First-principles data

transition-state theory with Eckart tunneling on r²SCAN-D4//ωB97X-D3(BJ) run on Ru(CH2CHCH2)2 + H2 → RuH2(CH2CHCH2)2 (gas phase, oxidative addition) (remark: the same calculation in ωB97M-V missed its lab check on rates; in ωB97M-V at 300 °C it's limited by collisions, so only an upper bound; overstated, as the saddle lies below the reactants; may be far slower at low pressure) finished: log10 of the rate constant in cm³ molecule⁻¹ s⁻¹ (100 °C, high-pressure limit) = -8.8, log10 of the rate constant in cm³ molecule⁻¹ s⁻¹ (200 °C, high-pressure limit) = -8.8, log10 of the rate constant in cm³ molecule⁻¹ s⁻¹ (300 °C, high-pressure limit) = -8.7, log10 of the rate constant in cm³ molecule⁻¹ s⁻¹ (400 °C, high-pressure limit) = -8.7